DFT results

Q: What does r²SCAN+rVV10 give for the ligand transfer F* + Hacac → acac* + HF, which hands acac to a top Sr atom (originally bonded to 7 F) on (111) surface of SrF2 (surface unit cell of 1.29 nm²) (remark: the saddle may be that of another motion)?
A: The Bader charge of the reacting Sr atom at the transition state is 1.73 e, the Bader charge of the reacting F atom at the transition state is -0.76 e and the Bader charge of the reacting H atom at the transition state is 0.73 e.